harmonic transition-state theory on rev-vdW-DF2 run on SiClN(CH3)2(ads) → SiN(CH3)2(ads) + Cl(ads) on Si-terminated RhSi(011) (MnP type, axes b < a < c) (remark: this method missed its lab check on barriers; no saddle, as the path falls straight to the products) finished: log10 of the forward rate coefficient in s⁻¹ at 200 °C = 9.4, log10 of the forward rate coefficient in s⁻¹ at 300 °C = 10.2, log10 of the forward rate coefficient in s⁻¹ at 400 °C = 10.7, 300 °C reverse rate constant per site at unit coverages, log10(k/s⁻¹) = 12.5